Computed values

Calculations on Nb4AsP3 in C2 with LDA yield an E_f of -1.03 eV per atom.